Simulation summary

compound	space group	method	heat of formation [eV atom⁻¹]
AcUC2H	Imma, #74	PBE	-0.03
VMoO5F	Pm, #6	r2SCAN+rVV10	-2.35